Calculated properties

Task: estimate the r2SCAN result for an O atom (bonded to 2 Ga and 1 Zn; 2.39 Å from the defect) at interstitial H (charge -1; as H on metal; nearest metals Ga at 1.8 Å, Zn at 1.8 Å, Zn at 2.0 Å, Ga at 2.7 Å and In at 3.5 Å) in InGaZnO4 (amorphous, quench rate = 270 K/ps) (remark: not checked against measurements; a learned potential made the glass; usually not the lowest form at this charge; without the cell's charged background, about 0.2 eV higher per unit of positive charge; with the core hole its sign may differ).
Answer: initial-state ΔBE(O 1s) vs. the O mean in the defect-free film -0.16 eV and O 1s binding energy shift in the initial-state approximation, relative to the same atom without the defect -0.34 eV

Task: estimate the r2SCAN result for an O atom (bonded to 1 In and 3 Zn; 3.06 Å from the defect) (the higher in shift of 2 such) at an O vacancy (charge +2; the missing O was bonded to 1 In and 3 Zn; nearest metals In at 2.1 Å, Zn at 2.3 Å, Zn at 2.7 Å, Zn at 3.1 Å and Zn at 3.2 Å) in non-crystalline In-Zn oxide of metal composition In:Zn = 1:3 (remark: not checked against measurements; a learned potential made the glass; without the cell's charged background, about 0.2 eV higher per unit of positive charge; with the core hole its sign may differ).
Answer: initial-state ΔBE(O 1s) vs. the O mean in the defect-free film 0.68 eV and O 1s binding energy shift in the initial-state approximation, relative to the same atom without the defect 0.26 eV